First-principles data

compound  space group  functional  m$_{e}$* [m0]
CsGeIBr2  Cmcm  r2SCAN+rVV10  0.13
H$_{2}$ILi$_{3}$O$_{2}$  No. 59  r2SCAN+D4  0.49